Simulation summary

* porous organosilicate glass (SiCOH) with a CH3:Si ratio of 2:3 (Si₂₇C₁₈O₄₅H₅₄ model), reaction Si-O + NH3 → Si-NH2 + H-O of one molecule with one Si-O bond, at one 1.62 Å bond picked as typical, with the attacked Si bonded to 3 O and 1 C, and the leaving O to 2 Si at an angle of 152° to the bond, before the molecule comes: r²SCAN+rVV10 (remark: the glass is a bond-switching model) atoms-in-molecules (AIM) charge on the Si undergoing attack 3.16 e, Bader charge on the leaving O atom -1.65 e
* a-SiOCN containing 11 at.% H (Si₄₀O₄₀N₁₈C₁₀H₁₄ cell), reaction Si-C + HF → Si-F + H-C of one molecule with one Si-C bond, at one 1.98 Å bond picked for a low product, with the attacked Si bonded to 3 O and 1 C, and the leaving C to 2 H and 2 Si at angles of 101°, 102° and 140° to the bond, at the transition state: r²SCAN+rVV10 (remark: the glass is a bond-switching model) atoms-in-molecules (AIM) charge on the Si undergoing attack 3.09 e, Bader charge on the leaving C atom -1.38 e, net Bader charge on the reacting molecule's F -0.80 e, Bader charge on the transferred H atom 0.60 e
* organosilica glass (SiCOH) with Si:CH3 = 3:1 (model composition Si₃₀C₁₀O₅₅H₃₀), reaction Si-CH3 + H2O → Si-OH + CH4 of one molecule with one Si-CH3 bond, at one 1.83 Å bond picked for a low transition state, with the attacked Si bonded to 3 O and 1 C, and the leaving C to 3 H and 1 Si at angles of 110°, 111° and 112° to the bond, before the molecule comes: r²SCAN+rVV10 (remark: the glass is a bond-switching model) atoms-in-molecules (AIM) charge on the Si undergoing attack 3.15 e, Bader charge on the leaving C atom -0.73 e
* hydrogenated amorphous silicon carbide (SiC:H) with 42% H (modelled as Si40C44H60), reaction Si-H + H2 → Si-H + H2 of one molecule with one Si-H bond, at one 1.5 Å bond picked as typical, with the attacked Si bonded to 1 H and 3 C, and the leaving H to 1 Si, with the molecule beside it, before it reacts: r²SCAN+rVV10 (remark: the glass is a bond-switching model) atoms-in-molecules (AIM) charge on the Si undergoing attack 2.65 e, Bader charge on the leaving H atom -0.67 e, Bader charge q of the attacking H from the incoming molecule -0.04 e, Bader charge on the transferred H atom 0.01 e